1. CsVSeS2 in P-1, #2: HSE06 calculated E_g 1.61 eV
2. Ag9Au4Zn11 in Cmmm, #65, Mössbauer signal from 197Au nuclei: r2SCAN Au quadrupole splitting 0.57 mm/s, electric field gradient V_zz at Au 5.15 ×10²¹ V/m², asymmetry parameter of the electric field gradient at Au 0.48
3. SrVRh2 in P4/mmm, #123: r2SCAN Curie point 68 K, magnetic transition temperature from mean-field theory (MFT) 88 K, Weiss constant θ 88 K, spin wave stiffness parameter D_sw 571 meV Å², exchange stiffness parameter 2.4 pJ/m
4. Sr2IrC in I-42d: r2SCAN magnetic moment per atom 0.00 μ_B/atom
5. FeIrZn in Imm2, #44, Mössbauer signal from 193Ir nuclei: r2SCAN Ir quadrupole splitting -2.69 mm/s, electric field gradient V_zz at Ir -16.3 ×10²¹ V/m², asymmetry parameter of the electric field gradient at Ir 0.65
6. HfAuZn2 in Cmcm, #63: r2SCAN electric field gradient V_zz at Hf -7.87 ×10²¹ V/m², absolute value of the nuclear quadrupole coupling constant of hafnium 642 MHz, max. NQR freq. (Hf) 126 MHz, electric field gradient V_zz at Au 13.1 ×10²¹ V/m², asymmetry parameter of the electric field gradient at Au 0.75
7. Ca5VO6 in C2/m: r²SCAN+SOC magnetocrystalline anisotropy constant 0.0070 MJ/m³, magnetic anisotropy energy (MAE) 0.0068 meV per magnetic atom
8. Ag2NiCr2S6 in C2/m, #12: r2SCAN T_N 127 K
9. Sn2O(CN2) in Pccn, #56: HSE06+SOC intrinsic carrier conc. (T = 900 K) 2.6e+14 cm^-3
10. YPtAu2 in I4/mmm, #139: r2SCAN absolute value of the nuclear quadrupole coupling constant of gold 8.70 MHz, max. NQR freq. (Au) 4.35 MHz
11. SrZr6O2F22 in P63mc, Cl on O's site, site 2b at 1/3 2/3 0.35, in the growth that favours it most: r²SCAN with HSE06 band edges (remark: The perfect crystal gains by a distortion that a defect or a carrier set off in another calculation, so it is probably unstable at 0 K, and these numbers are for the undistorted form) midgap formation energy -1.20 eV
12. NaIrCl6 in C2/c, #15: r²SCAN+rVV10 Ir-site μ_spin magnitude (incl. SOC) 0.64 μ_B
13. Fr3FeH6 in Fm-3m, #225: HSE06 calculated E_g 2.80 eV
14. Cu2CdSiSe2S2 in Fmm2, #42: r2SCAN r.m.s. amplitude of vibration of copper parallel to the a axis at 298 K 0.135 Å, root-mean-square displacement of copper atoms along b at 298 K 0.125 Å, rms thermal displacement of Cu atoms parallel to c at 298 K 0.136 Å, r.m.s. amplitude of vibration of cadmium parallel to the a axis at 298 K 0.122 Å, root-mean-square displacement of cadmium atoms along b at 298 K 0.119 Å, rms thermal displacement of Cd atoms parallel to c at 298 K 0.137 Å
15. V2Fe2Co2GeSi in P-4m2: r²SCAN+SOC magnetocrystalline anisotropy constant -0.0026 MJ/m³, magnetic anisotropy energy (MAE) -0.0004 meV per magnetic atom
16. BaZnO2 in P3_121, #152, point defect Mn_Zn, in the growth limit that most favours this defect: r²SCAN with HSE06 band edges defect formation energy at the valence band maximum (q = 0) 0.44 eV